{"compound": "amorphous In-Ga-Zn oxide (In:Ga:Zn = 3:1:2)", "system": "O atom (bonded to 2 In and 1 Ga; to 3 In and 1 Ga without the defect; 3.64 Å from the defect) at interstitial H (charge -1; as a hydroxyl; nearest metals Zn at 2.2 Å, In at 2.4 Å, In at 2.6 Å, In at 2.7 Å and Ga at 3.0 Å)", "method": "HSE06 on r²SCAN geometries", "remark": "such values missed their lab check; a learned potential made the glass; metals trap two of the electrons, and in HSE06 such forms are almost never as stable as charge +1", "¹⁷O quadrupole coupling constant (C_Q) [MHz]": 5.10}
{"compound": "gas-phase protolysis NiCp2 + N2H4 → Ni(NH2NH)Cp + CpH", "method": "ωB97X-D3(BJ)", "reacting Ni-C bond length in reactant 1 [Å]": 2.19, "Ni–C Mayer bond order in the first reactant (reacting bond)": 1.87, "atomic charge of Ni in the first reactant from Hirshfeld population analysis [e]": 0.23, "length of the reacting H–N bond in the second reactant [Å]": 1.02, "Mayer bond order of the reacting H-N bond in the second reactant": 0.99}
{"compound": "ZrSi2", "space_group": "Cmcm", "method": "optB88-vdW//rev-vdW-DF2", "remark": "not checked against measurements", "harmonic ΔG of formation at 200 °C [eV atom⁻¹]": -0.570, "harmonic ΔG of formation at 300 °C [eV atom⁻¹]": -0.567, "harmonic ΔG of formation at 400 °C [eV atom⁻¹]": -0.565}
{"compound": "Ru(0001) surface, no adsorbates or surface termination groups", "system": "reaction AlMe2* → AlMe* + Me* (further dissociation; following AlMe3 → AlMe2* + Me*; the grafted Al is bonded to three Ru of the surface), 1.01 nm² cell", "method": "RPBE//r²SCAN+rVV10", "remark": "not checked against measurements; a higher saddle may lie on the way; a ligand had already left the adsorbed group, unlike in the equation; the starting fragment isn't quite the equation's; the surface rearranged as it relaxed", "activation energy [eV]": 1.35}
{"compound": "amorphous SiO2 surface with an OH density of 4.1 nm⁻²", "system": "etch step (*O)2SiF2 + HF(g) + HF(g) → (*O)SiF3 + *OH + HF(g) (HF breaking the Si-O back bond, with a second HF as the proton's relay; once the site has reacted with 1 HF), at a site where one Si atom starts bonded to F at 1.57, F at 1.58, O at 1.59, O at 1.61 Å, 1.45 nm² cell", "method": "r²SCAN+rVV10", "remark": "one patch of a glass that a learned potential made; one site of one small amorphous model; the surface is metastable, as it has a lower form", "bond distance of the new Si–F bond in the final state [Å]": 1.57, "bond distance of the new O–H bond in the final state [Å]": 0.97}
{"compound": "SrTiO3 perovskite", "system": "(110) film clamped to the lattice of LaNiO3, space group Imm2, pseudocubic axes a ≤ b", "method": "PBEsol on r²SCAN+rVV10 geometries", "remark": "not checked against measurements", "mean O Born charge Z* parallel to a [e]": -3.25, "mean O BEC along b [e]": -3.25, "mean oxygen Born dynamical charge along c [e]": -3.30}
{"compound": "[VOF2(H2O)3](aq)", "system": "distorted octahedral, doublet", "method": "B3LYP-D4/C-PCM with no outer waters", "maximum harmonic vibrational wavenumber [cm-1]": 3846}
{"compound": "glassy InGaZnO4", "system": "reaction In-O + H2O → In-OH + H-O of one molecule with one In-O bond, at one 2.09 Å bond picked as typical, with the attacked In bonded to 5 O, and the leaving O to 1 Ga, 1 Zn and 1 In at angles of 102° and 137° to the bond", "method": "r²SCAN+rVV10", "remark": "a learned potential made the glass; other bonds change too; the attacked bond doesn't fully break; the search may have missed a lower form", "ZPVE contribution to the reaction energy ΔEr (w.r.t. the gas-phase reactant and guest-free glass) [eV]": 0.13}
{"compound": "the reaction CCC* → C2* + C* on Al/Co-terminated CoAl(110)", "method": "rev-vdW-DF2", "remark": "this method missed its lab check; the program warned about an electronic state", "intrinsic activation energy of the surface step, from the adsorbed reactant [eV]": 1.19}
{"compound": "(0001) face of beta-Si3N4 carrying 6.0 NH2 sites and 6.0 NH sites per nm²", "system": "band of the umbrella of CH3 bonded to Si (3 modes per cell) at the reacting site after the step N-H* + SiMe3Cl → N-SiMe3* + HCl, 1.5 nm² cell", "method": "rev-vdW-DF2", "remark": "not checked against measurements; the product may have lower forms", "IR intensity per cell with the field normal to the surface [km/mol]": 21}
{"compound": "scission of chemisorbed CH2N into adsorbed CH2 and adsorbed N on CsCl-type RuSi(110) with Ru/Si termination", "method": "rev-vdW-DF2", "remark": "this method missed its lab check", "intrinsic activation energy of the surface step, from the adsorbed reactant [eV]": 2.12}
{"compound": "O vacancy with added NH near the a-HfO2/a-In2O3 interface", "system": "0.0 Å into the amorphous HfO2 from interface 1", "method": "hybrid DFT (HSE06)", "remark": "one site in one model; the passivant doesn't stay bonded at the defect; its depth differs with its charge", "total spin moment in charge state +4 [μB]": 2, "largest atomic Hirshfeld spin population, on N, charge state +4 [μB]": 0.98}
{"compound": "Rh", "space_group": "Fm-3m", "system": "C trapped at a vacancy, C next to 5 Rh, including the vacancy's formation, C taken from diamond", "method": "DFT (r2SCAN)", "remark": "not checked against measurements", "heat of solution without zero-point correction [eV]": 2.28}
{"compound": "Mo(PF3)2 adsorbed on Si-terminated tetragonal MoSi2(112)", "method": "rev-vdW-DF2", "minimum adsorbate–surface Mo–Si distance [Å]": 2.48, "shortest Mo_ads–Mo_surf distance [Å]": 3.30, "Mo–P bond length in the adsorbate [Å]": 2.35, "r_max(F–P), adsorbate-internal bonds [Å]": 1.60}
{"compound": "gas-phase reaction RuI3 → RuI2 + I", "method": "a collision-limit estimate on ωB97M(2)//PBE0-D3(BJ) with Lindemann falloff", "remark": "not checked against measurements; spin-orbit coupling is treated only roughly", "log k upper limit (base 10, k in s⁻¹) at 300 °C and 100 Pa N2": -3.3}
{"compound": "bare (111) face of copper", "system": "reaction PhCOOH → C7H5O2* + H* (by O-H scission; PhCOOH = benzoic acid), 0.88 nm² cell", "method": "r²SCAN+rVV10", "remark": "this method missed its lab check on barriers", "activation barrier from the adsorbed state [eV]": 0.74, "transition-state energy relative to the separated reactants [eV]": -0.26}
{"compound": "diamond cubic elemental silicon", "space_group": "#227", "system": "complex of an interstitial hydrogen atom and indium at a substitutional site, charge 0, C1 but nearly Cs symmetry, local vibrational mode: the highest of 2, mainly a stretch of Si-H", "method": "RPBE at r²SCAN's lattice", "remark": "rough, as the stretch pulls hard on its neighbours", "ω_harm (64-site cell, 1 k-point) [cm-1]": 2171}
{"compound": "beta-gallium sesquioxide", "system": "gallium self-interstitial, charge +2, spin 1/2, about Cs symmetry, nucleus: O with 3 Ga at 1.80 to 1.92 Å, 5.07 Å from the atom with the most spin, mean of 2 alike", "method": "r²SCAN on HSE06 geometries", "remark": "this charge is never the stable one; in a test radical the isotropic part was over 25% off the all-electron value", "¹⁷O isotropic hyperfine coupling constant [MHz]": -5.26, "¹⁷O anisotropic hfi parameter (A∥ − a)/2 [MHz]": -0.46}
{"compound": "tetragonal (P42/nmc) HfO2 with Al on 6.25% of the cation sites and compensating vacancies on 1.56% of the O sites", "system": "clamped to the polar phase's (001) plane at +2% biaxial strain, in its own lowest orientation, one quasi-random Hf30Al2O63 cell", "method": "DFT (r2SCAN)", "remark": "not checked against measurements; the tetragonal cell is distorted, and is tetragonal only on average", "minimum pseudocubic lattice parameter [Å]": 5.011, "pseudocubic lattice parameter bpc, with apc ≤ bpc ≤ cpc [Å]": 5.111, "longest pseudocubic lattice constant [Å]": 5.349}
{"compound": "D8m pentamolybdenum trisilicide", "method": "r²SCAN + spin-orbit coupling", "remark": "not checked against measurements", "Sharvin conductance per unit area through the (001) plane [×10¹⁵ S/m²]": 0.429, "Sharvin conductance per unit area through the (100) plane [×10¹⁵ S/m²]": 0.490, "Sharvin conductance per unit area through the (110) plane [×10¹⁵ S/m²]": 0.457, "Sharvin conductance per unit area through the (101) plane [×10¹⁵ S/m²]": 0.442, "Sharvin conductance per unit area through the (111) plane [×10¹⁵ S/m²]": 0.450, "⟨G/A⟩ in the ballistic limit, averaged over all plane normals [×10¹⁵ S/m²]": 0.464}
{"compound": "monoclinic HfO2", "space_group": "P21/c", "system": "interstitial N, charge +1, atom: Hf with 7 O at 2.05 to 2.30 Å and 1 N at 2.45 Å, 2.4 Å from the defect", "method": "HSE06 ΔSCF on r²SCAN geometries", "remark": "such values missed their lab check, which had only other elements; the frozen core may make Hf's shifts 10 to 20% too large", "ΔEB(Hf 4f) relative to the perfect crystal [eV]": 0.12}
{"compound": "CH2NC(CH2)N adsorbate on NiSi2(111), Si-terminated", "method": "RPBE//rev-vdW-DF2", "remark": "the same calculation in rev-vdW-DF2 missed its lab check", "formation energy w.r.t. CH4(g) + NH3(g) + H2(g) [eV]": 5.67}
{"compound": "carbon-bridged OSG (SiCOH) with bridging CH2:O = 1:3 (model Si32C16O48H32)", "system": "reaction Si-O + H2O → Si-OH + H-O of one molecule with one Si-O bond, at one 1.63 Å bond picked for a low transition state, with the attacked Si bonded to 4 O, and the leaving O to 2 Si at an angle of 134° to the bond", "method": "r²SCAN+rVV10", "remark": "not checked against measurements; the glass is a bond-switching model", "ΔE(free molecule + empty glass → pre-reaction complex) [eV]": -0.52}
{"compound": "gaseous IrO3⁻", "system": "triplet, anion of: iridium trioxide", "method": "ωB97M-V//ωB97X-D3(BJ)", "remark": "the singlet is spin-contaminated, so the true gap is probably about twice this", "singlet energy relative to the triplet (without ZPE) [eV]": 0.38}